Computed values

r2SCAN predicts that V2ZrS3Se3 (P3m1) (remark: doubtful: it includes the strain energy of another functional's geometry) has an E_form of -1.08 eV atom⁻¹.

PBEsol gives AlInAg2Te4 (I-4) an elastic stiffness c13 of 40.66 GPa, an elastic stiffness c33 of 58.71 GPa, an elastic stiffness c44 of 21.84 GPa, a Hill-averaged Poisson ratio of 0.348, a vL (polycrystal) of 3.450 km s⁻¹ and a vt (polycrystal) of 1.664 km s⁻¹.

PBEsol predicts that LuScAsTe (R3m) has an electrical resistivity at 300 K of 32.7 micro-ohm cm.

r2SCAN gives Cs3Bi3SeS5 (Cm) an electron effective mass m* of 0.24 m_0.